S trapped at a vacancy of Ti in tetragonal titanium trialuminide (space group I4/mmm) (3 Ti and 9 Al neighbouring S, after migration of one Al from its own sublattice to that of Ti) was studied in r²SCAN+rVV10 on rescaled r²SCAN geometries (remark: not checked against measurements), where its interstitial S–vacancy binding energy without zero-point correction (positive = attractive) equals 2.70 eV and its energy released when the vacancy captures an interstitial S atom (positive if exothermic, with r²SCAN zero-point correction) equals 2.73 eV.
S trapped at a vacancy of Si in orthorhombic rhodium monosilicide (space group Pnma) (sulfur with 6 Rh and 2 Si in its coordination shell) was studied in PBEsol on rescaled r²SCAN geometries (remark: not checked against measurements), where its interstitial S–vacancy binding energy without zero-point correction (positive = attractive) equals 5.55 eV and its energy released when the vacancy captures an interstitial S atom (positive if exothermic, with r²SCAN zero-point correction) equals 5.58 eV.
Within RPBE on rescaled r²SCAN geometries, S trapped at a vacancy of Al in ScAl (space group Pm-3m) (S next to 1 Al and 4 Sc) (remark: not checked against measurements) is found to have an interstitial S–vacancy binding energy without zero-point correction (positive = attractive) of 1.43 eV and an energy released when the vacancy captures an interstitial S atom (positive if exothermic, with r²SCAN zero-point correction) of 1.44 eV.
S trapped at a vacancy of Pt in cubic platinum dialuminide (space group Fm-3m) (sulfur with 8 Al in its first coordination shell) was studied in r²SCAN (remark: not checked against measurements; the lowest interstitial has a host atom off its site, which may take a high barrier to reach; in the undisturbed crystal it would dissolve less, bind to vacancies much more strongly and perhaps move faster), where its interstitial S–vacancy binding energy without zero-point correction (positive = attractive) equals 2.45 eV and its ZPE-corrected binding energy of interstitial sulfur to the vacancy (positive for attraction) equals 2.46 eV.
Within r²SCAN, S trapped at a vacancy of Al in tetragonal intermetallic Ru2Al3 (space group I4/mmm) (lowest-energy Al site, S coordinated by 4 Ru and 5 Al) (remark: not checked against measurements) is found to have an interstitial S–vacancy binding energy without zero-point correction (positive = attractive) of 4.70 eV and a ZPE-corrected binding energy of interstitial sulfur to the vacancy (positive for attraction) of 4.72 eV.